Simulation summary

Experiment gives unstrained ZnSnP2 (chalcopyrite, I-42d) a band gap of 1.45 eV. We ran PBE0 on chalcopyrite ZnSnP2 ((110) in-plane biaxial strain of +1%) and found that its theoretical band gap Eg is 2.16 eV.
We ran r2SCAN on Ba2LaRuO6 (P-1) and found that its unit-cell parameter a is 6.025 Å, its cell length b is 6.025 Å, its unit-cell edge length c is 6.058 Å, its theoretical density is 6.468 g/cm3 and its average nearest-neighbor distance is 2.160 Å.
We ran PBEsol on Ca2ScRuO6 (C2/m) (lattice fixed to that of Sr2ScRuO6) (remark: doubtful: differences from other cells or methods may come from unequal k-meshes, smearings or other settings) and found that its largest local magnetic moment (spin contribution) is 1.486 μB.
When RhCu7 (P-6m2) (external pressure of 2.5 GPa) is calculated with r2SCAN, the cell volume per atom is 12.8 Å³/atom.
When Ba2AgHg4Sb3 (P-4m2) is calculated with PBEsol (remark: doubtful), the electronic DOS in a window of about ±0.2 eV centered on the Fermi energy is 0.404 states/eV per atom.
We ran LDA on HfNiSiAs (P4/nmm) and found that its net magnetic moment μ is 0.00 Bohr magnetons per atom.
When Y2PtZnO6 (R-3) is calculated with r2SCAN, the mh* (harmonic average over directions) is 1.474 m₀.
When ordered GaSe0.5S0.5 (R3m) is calculated with PBEsol+D3, the cell volume per atom is 22.5 Å³/atom.